DFT results

We ran HSE06@PBE on AlB3N2P2 (space group Pmm2, #25) and found that its calculated energy band gap is 1.12 eV.
We ran PET-OMAD-S (machine-learned potential) on TiSiC2 (space group P3m1, #156) and found that its softest optical mode frequency at q = 0 (negative if unstable) is 67.05 1/cm.
We ran r²SCAN on a freestanding sheet of GeSb2STe3 (εyy = +3%, other strain components zero, y in-plane and ⊥ shortest lattice vector) (remark: doubtful) and found that its electron band mass is 0.22 m_0.
When W2SeS6O3 (space group Cmmm, #65) is calculated with PET-OMat-S (machine-learned potential), the bulk modulus B0 is 63 GPa.
We ran GGA-PBEsol on orthorhombic platinum silicide (+1% uniaxial strain parallel to [001]) and found that its largest Pt–ligand distance in the first coordination shell is 2.917 angstrom and its mean lateral strain ε_lat is -0.347 %.
When ZnCd2MgS4 (space group Pm, #6) is calculated with r2SCAN+D4, the bulk modulus B0 is 65 GPa.
When B3 aluminum arsenide ((001) in-plane biaxial strain of +1%) is calculated with GGA-PBEsol (remark: doubtful: the result may have an error that comes from the set-up or the analysis), the electron band mass is 0.33 m_0. Experimentally, unstrained AlAs (F-43m) has an electron mass of 0.71 m_e (density-of-states, X minimum).
We ran HSE06@PBE on Si5GeN8 (space group Cc, #9) and found that its calculated energy band gap is 5.81 eV.